{"compound": "Co3 Cu1 Nb2", "space_group": "R-3m", "method": "AM05", "remark": "doubtful: it includes the strain energy of another functional's geometry", "enthalpy of formation [eV per atom]": -0.08}
{"compound": "In2Al2P3Sb", "space_group": "Cm", "method": "PBEsol", "enthalpy of formation [eV per atom]": -0.28}
{"compound": "Al5 Cr6 Mn1", "space_group": "Cmmm", "method": "PBEsol", "remark": "doubtful", "enthalpy of formation [eV per atom]": 0.05}
{"compound": "Sb2Te3 (diantimony tritelluride)", "space_group": "R-3c", "method": "r²SCAN-L", "enthalpy of formation [eV per atom]": -0.01, "expt.": "Sb2Te3 (rhombohedral, R-3m): formation enthalpy = -0.117 eV/atom (298 K)"}
{"compound": "Cd3 S2 Se1", "space_group": "R3m", "method": "r²SCAN", "enthalpy of formation [eV per atom]": -0.80}
{"compound": "Cd2 Cl8 K2 Pd1", "space_group": "C2/m", "method": "PBEsol", "enthalpy of formation [eV per atom]": -1.26}
{"compound": "In1 Sn1 Zr1", "space_group": "Cmcm", "method": "PET-MAD-S 1.6 (machine-learned potential)", "enthalpy of formation [eV per atom]": -0.42}
{"compound": "Cd1 Cu2 Ge1 Se2 Te2", "space_group": "Fmm2", "method": "SG4", "remark": "doubtful: it includes the strain energy of another functional's geometry", "enthalpy of formation [eV per atom]": -0.18}
{"compound": "HgGa2S2Se2", "space_group": "P1", "method": "rSCAN", "remark": "doubtful: it includes the strain energy of another functional's geometry", "enthalpy of formation [eV per atom]": -0.66}
{"compound": "B4N2PAs", "space_group": "Cm", "method": "r²SCAN", "enthalpy of formation [eV per atom]": -0.10}
{"compound": "Fe1 Sc3 Sn1", "space_group": "Pm-3m", "method": "PBEsol", "enthalpy of formation [eV per atom]": -0.22}
{"compound": "Ge2 Si3", "space_group": "Imma", "method": "AM05", "remark": "doubtful: it includes the strain energy of another functional's geometry", "enthalpy of formation [eV per atom]": 0.02}
{"compound": "Ag2 Cr1 Ga1 O4", "space_group": "C2/m", "method": "vdW-DF2", "remark": "doubtful: it includes the strain energy of another functional's geometry", "enthalpy of formation [eV per atom]": -1.47}
{"compound": "Ag1 Co4 Pd1", "space_group": "P4/mmm", "method": "r²SCAN", "enthalpy of formation [eV per atom]": 0.16}
{"compound": "AgBi2F8", "space_group": "C2/m", "method": "PBEsol", "enthalpy of formation [eV per atom]": -2.01}
{"compound": "GeSeS", "space_group": "P4/mbm", "method": "LAK", "remark": "doubtful: it includes the strain energy of another functional's geometry", "enthalpy of formation [eV per atom]": 0.15}
{"compound": "Si2C3", "space_group": "Imm2", "method": "rev-vdW-DF2", "enthalpy of formation [eV per atom]": 0.46}
{"compound": "Ca2 O4 Ti1", "space_group": "P4_122", "method": "PBEsol", "enthalpy of formation [eV per atom]": -3.17}
{"compound": "N5 Nb2 Ta2 V1", "space_group": "P-6m2", "method": "PET-OMat-S (machine-learned potential)", "enthalpy of formation [eV per atom]": -1.15}
{"compound": "LaAs2 (lanthanum diarsenide)", "space_group": "Cmmm", "method": "r²SCAN", "remark": "doubtful: it includes the strain energy of another functional's geometry", "enthalpy of formation [eV per atom]": -1.16}
{"compound": "N3 Ta1 W2", "space_group": "R32", "method": "HSE06", "enthalpy of formation [eV per atom]": -0.44}
{"compound": "Eu1 Pd5", "space_group": "F-43m", "method": "mBEEF", "remark": "doubtful: it includes the strain energy of another functional's geometry", "enthalpy of formation [eV per atom]": -0.38}
{"compound": "C14 TiCr2", "space_group": "P63/mmc", "method": "PBEsol", "enthalpy of formation [eV per atom]": -0.10}
{"compound": "Ge1 Mg1 Te2", "space_group": "P4/mmm", "method": "HSE06", "enthalpy of formation [eV per atom]": -0.50}